Within DFT-PBEsol, GaInRb$_2$As$_2$O in Cm, #8 (remark: doubtful) is found to have a harmonic mean of the directional hole effective masses of 0.324 mₑ.
C$_5$H$_{10}$N$_2$O$_7$P$_2$ in P-1, #2 (at 4 GPa) was studied in rVV10, where its harmonic mean of the directional hole effective masses equals 3.045 mₑ.
Within MVS, Sr3WO6 in C2/m (-1% biaxial strain in the (010) plane) is found to have a harmonic mean of the directional hole effective masses of 2.732 mₑ.
C$_2$H$_6$Zn in P2$_1$/c, #14 (at 4 GPa) was studied in rMGGAC (remark: doubtful), where its harmonic mean of the directional hole effective masses equals 1.677 mₑ.
Within DFT-r2SCAN, Pb$_3$CdSnTe$_5$ (lead cadmium tin telluride) in R3m, #160 ((0001) in-plane biaxial strain of -0.8%) is found to have a harmonic mean of the directional hole effective masses of 0.194 mₑ, an E(ε) − E(0) of 0.912 meV atom⁻¹ and a mean in-plane stress σ$_∥$ (positive = tensile) of -0.532 GPa.
CdAg$_2$SiS$_2$Se$_2$ in C2, #5 ((001) in-plane biaxial strain of -0.8%) was studied in DFT-r2SCAN, where its harmonic mean of the directional hole effective masses equals 1.006 mₑ, its median photon energy hν for optical transitions equals 5.491 eV, its E(ε) − E(0) equals 0.621 meV atom⁻¹ and its mean in-plane stress σ$_∥$ (positive = tensile) equals -0.481 GPa.
Within DFT (LDA), SrGe$_2$Te$_3$ in Immm, #71 (remark: doubtful) is found to have a harmonic mean of the directional hole effective masses of 0.119 mₑ.
Within mBEEF, La$_6$IrO$_{12}$ (lanthanum iridium oxide) in R-3, #148 is found to have a harmonic mean of the directional hole effective masses of 4.447 mₑ and a maximum local spin moment of 1.578 μ_B.